Calculated properties

| Crystal | Space group | Case | Theory | Result |
|---|---|---|---|---|
| monoclinic IrMgO4 | P21/c, No. 14 | - | r²SCAN | net magnetization 0.0 μ_B/atom |
| trigonal NbLi2F6 | P-31m, No. 162 | - | r²SCAN | D_calc 3.79 g/cc; signed distance to the hull of all other phases (positive above) 2 meV per atom; cohesive energy per atom 4.91 eV atom⁻¹ |
| Hf5S8 | R-3m | - | r²SCAN | shear elastic modulus 54 GPa; E-modulus 132 GPa |
| tetragonal Zr3Si2 | P4/mbm, No. 127 | interstitial N atom (N_i) | r²SCAN | binding energy of a single interstitial N atom 2.79 eV; ΔV_rel(N_i) 3.0 Å3; net spin moment change of the simulation cell after inserting one nitrogen atom 0.00 μ_B |